First-principles data

orthorhombic Mg$_{2}$Cu (Fddd), r2SCAN structure, axes a < b < c
functional: LAK
average Fermi velocity: 9.32 ×10⁵ m/s

amorphous phase of In-Ga-Zn-O with 5:1:3 cation stoichiometry, mean spectrum of 8 random O atoms, defect-free, quenched sample 3, 1 eV broadening, energy scale calibrated to ZnO's measured peak
functional: LAK with a full core hole on r2SCAN geometries
remark: such values missed their lab check; a learned potential made the glass
onset energy of the oxygen K-edge NEXAFS spectrum at the 0.25 Mb level: 531.65 eV
spectral centroid E$_{c}$ of the oxygen K-edge absorption in the range 528 to 548 eV: 538.54 eV
O K-edge NEXAFS peak energy (sole peak): 533.6 eV

the reaction CH3NHCH* → CH3NHC* + H* on Co(0001)
functional: r2SCAN+rVV10//rev-vdW-DF2
remark: not checked against measurements
surface reaction energy ΔE, each adsorbate in its own cell: -0.45 eV

isolated neutral He–Ru atom pair, lowest electronic state found, spin-unrestricted
functional: scalar-relativistic Hartree-Fock
remark: unlike r2SCAN's
N↑ − N↓ at 0.07 Å separation: 2
N↑ − N↓ at 0.1 Å separation: 2
N↑ − N↓ at 0.2 Å separation: 2
N↑ − N↓ at 1.4 Å separation: 4
N↑ − N↓ at 1.5 Å separation: 4
N↑ − N↓ at 1.6 Å separation: 4

CH$_{3}$C* dissociation into CH$_{3}$* and C* on the Al-terminated γ-TiAl(110) surface
functional: harmonic transition-state theory on optB88-vdW//rev-vdW-DF2
remark: the same calculation in rev-vdW-DF2 missed its lab check on barriers; a lower minimum than the products' lies just after the saddle
log10 of the reverse reaction rate per site in s⁻¹ at unit coverages and 300 °C: 3.3

amorphous phase of In-Ga-Zn-O with 1:3:6 cation stoichiometry, Zn atom (bonded to 4 O; 3.68 Å from the defect) (the higher in shift of 2 such) at an O vacancy holding one H (charge -1; as H on metal; the missing O was bonded to 1 Ga and 3 Zn; nearest metals Zn at 1.4 Å, Zn at 1.4 Å, Zn at 1.6 Å, Zn at 3.4 Å and Zn at 3.4 Å)
functional: r²SCAN
remark: not checked against measurements; a learned potential made the glass; metals trap two of the electrons, and in HSE06 such forms are almost never as stable as charge +1; without the cell's charged background, about 0.2 eV higher per unit of positive charge; with the core hole its sign may differ
initial-state Zn 1s core-level binding energy shift relative to the Zn average in the defect-free film: 0.20 eV
Zn 1s binding energy shift in the initial-state approximation, relative to the same atom without the defect: 0.02 eV

clean Ru(0001) surface, reaction Ru(chd)(CO)3 → C9H7O3Ru* + H* (by C-H scission; Ru(chd)(CO)3 = tricarbonyl(1,3-cyclohexadiene)ruthenium) at a full inhibitor layer of bis(dimethylamino)dimethylsilane (bound by SiMe2(NMe2)2 → SiC6H17N2* + ½ H2; 1.9 per nm²), 1.57 nm² cell, gas at 10 Pa
functional: transition-state theory on r2SCAN+rVV10
remark: not checked against measurements; an unconfirmed saddle; the inhibitors move aside, over an unknown barrier; with estimated vibrations
Arrhenius activation energy referenced to the adsorbed state at 250 °C: 0.84 eV
base-10 logarithm of the Arrhenius A factor for reaction from the adsorbed precursor state in s⁻¹ at 250 °C: 10.2
log k (base 10, k in s⁻¹) for the surface reaction from the adsorbed state at 250 °C: 2.2
log10 of the reactive sticking coefficient at 250 °C: -11.2

aqueous cleavage of the Si-O bond of SiF3-OSO2OH (a cluster model of SiO2 in sulfuric acid) by F⁻, 3 further explicit waters, etchant at 1 mol/L, associative path
functional: ωB97M-V/C-PCM//B3LYP-D4
remark: this method missed its lab check; in ωB97M-V/SMD it lies below a neighboring minimum, so is no barrier from that side
Gibbs free energy of TS3 (2 H transfers) relative to the separated reactants at 25 °C: -100.5 kJ/mol

hexagonal LuRhSn (P-62m), r2SCAN structure
functional: r2SCAN + SOC
G/A (ballistic) across (0001): 0.476 ×10¹⁵ S/m²
G/A (ballistic) across (10-10): 0.350 ×10¹⁵ S/m²
G/A (ballistic) across (11-20): 0.350 ×10¹⁵ S/m²
G/A (ballistic) across (10-11): 0.470 ×10¹⁵ S/m²

B-O bond cleavage in [BF$_{2}$(OH)-OH]⁻ by HF in aqueous solution, 3 further explicit waters, etchant at 1 mol/L, dissociative path
functional: ωB97M-V/C-PCM//B3LYP-D4
remark: this method missed its lab check; the change with temperature is unreliable; rough, as its top isn't a saddle
log10 of the pseudo-first-order Eyring rate constant per bond in s⁻¹ at 80 °C and 1 mol/L etchant: 2.9

clean Mo(110) surface, reaction InMe3 → InMe2* + Me* (InMe3 = trimethylindium) at a full inhibitor layer of aniline (bound by aniline → C6H6N* + ½ H2; 2.6 per nm²), less one molecule per cell,, 1.54 nm² cell, gas at 10 Pa
functional: transition-state theory on optB88-vdW//r2SCAN+rVV10
remark: not checked against measurements; an upper limit; other bonds change too; with estimated vibrations
log10 of the site-normalised net rate (s⁻¹) at 150 °C, parallel reactions not considered: 4.3
log10 of the site-normalised net rate (s⁻¹) at 250 °C, parallel reactions not considered: 4.3
log10 of the site-normalised net rate (s⁻¹) at 350 °C, parallel reactions not considered: 4.2

bare (0001) surface of α-Al$_{2}$O$_{3}$, ligand transfer O* + Hhfac → O-H* + hfac*, which hands hfac to a top Al atom (originally bonded to 3 O), 1.37 nm² cell
functional: rev-vdW-DF2//r2SCAN+rVV10
remark: not checked against measurements
reaction energy relative to the separated reactants: -1.94 eV
reaction energy (from the separated reactants to the product, in the surface's lowest form found): -2.71 eV

Si(110) with a single fluorine atom chemisorbed on each first-layer silicon atom, etch step (*Si)(*SiF)2SiF + H2O(g) + H2O(g) → (*Si)(*SiF)2Si(OH) + HF(g) + H2O(g) (H2O replacing F, with a second H2O as the proton's relay), 1.25 nm² cell
functional: r2SCAN+rVV10
remark: not checked against measurements
energy of co-adsorption of both molecules prior to reaction (exothermic negative): -1.16 eV
reaction energy from separated reactants to separated products: 0.20 eV
reaction energy from separated reactants to adsorbed products: -0.39 eV
desorption energy E$_{des}$ of both gas-phase products: 0.59 eV

polar orthorhombic (Pca21) Hf0.5Zr0.5O2 with Ba on 3.12% of the cation sites and compensating vacancies on 1.56% of the O sites, (111) film at -3% biaxial strain, one quasi-random Zr16Hf15BaO63 cell
functional: r2SCAN+rVV10
mean Ba charge state from Bader partitioning, positive for electron loss: 1.52 e
mean Hf charge state from Bader partitioning, positive for electron loss: 2.71 e
mean Zr charge state from Bader partitioning, positive for electron loss: 2.68 e
mean O charge state from Bader partitioning, positive for electron loss: -1.35 e

ZnO (space group P63mc) with 2.08% H occupancy of the O sites (8.8×10²⁰ H atoms per cm³), periodic array of neutral dopants, at the undoped r2SCAN lattice, site symmetry 3m, no spin-orbit coupling
functional: r²SCAN
remark: the same calculation in HSE06 missed its lab check; another form is close in energy, and other methods may prefer it
cc component of the optical mass tensor for undoped host bands rigidly filled to the same electron density: 0.425 m₀
in-plane (⊥ c) electron optical mass for the rigid-band host at equal carrier concentration: 0.444 m₀

aqueous cleavage of the Si-C bond of Si(OH)3-CH2NH2 (a cluster model of a low-k film, as made or after a plasma) by acid hydrolysis with H3O⁺, 3 further explicit waters, etchant at 1 mol/L, associative path
functional: B3LYP-D4/C-PCM
remark: this method missed its lab check
Gibbs energy change at 25 °C on going from the structure at the foot of the ωB97M-V barrier to the one at its top: 176.6 kJ/mol